Calculated properties

## NaGaSTe (Ima2), at 4.5 GPa
HSE06 hybrid DFT results
remark: doubtful: two programs disagree under PBEsol
average volume per atom: 22.1 Å3/atom

## CsCaP (P4/nmm)
r2SCAN+D4 results
average volume per atom: 34.7 Å3/atom

## FePtNi4 (Cmmm), +4.5% biaxial strain in the (100) plane
DFT (PBEsol) results
average volume per atom: 11.8 Å3/atom

## Si2CP4 (Aea2)
DFT (PBEsol) results
average volume per atom: 19.7 Å3/atom